rhombohedral bismuth iron oxide (R3c) / GGA-PBE (remark: doubtful) / calculated largest gap near EF 1.146 eV / calculated energy gap between occupied and unoccupied states 1.146 eV
löllingite (iron diarsenide) / RPBE+U / calculated largest gap near EF 0.792 eV / calculated energy gap between occupied and unoccupied states 0.792 eV; vs experiment: band gap 0.2 eV (marcasite)